With PBE+rVV10L, we obtain for P substituting for N in Mn3SnN (R-3m) (1 in 6) a N(E) within ~0.4 eV of EF of 0.678 states/eV per atom, a total spin moment ms of the cell of 0.003 μB and a maximum site-projected spin moment of 2.671 μB. With AM05, we obtain for a substitutional P impurity at the B site (PB) in hexagonal ReB₂ (P6₃/mmc) (25% P substitution) a N(E) within ~0.4 eV of EF of 0.314 states/eV per atom. With DFT (PBE), we obtain for a neutral Cu vacancy in MgCu2ZrC2 (P4/mmm) (24-atom cell) a N(E) within ~0.4 eV of EF of 0.476 states/eV per atom. Calculations on TaWSi₄ (C2/m) with DFT (PBEsol) yield a N(E) within ~0.4 eV of EF of 0.240 states/eV per atom.